Simulation summary

According to r2SCAN, zirconium copper germanide (Zr₄CuGe) (P4/mcc) has a density of 7.05 g/cm³, an energy above competing phases of 42 meV/atom, a cohesive energy of 5.51 eV/atom and a states at Fermi level of 1.09 per eV per atom.

At the r2SCAN level, Al8 C3 P1 Ta12 (R32) (NSP calculation) shows a density of 11.15 g/cm³, a cohesive energy of 6.77 eV/atom and a states at Fermi level of 0.383 per eV per atom.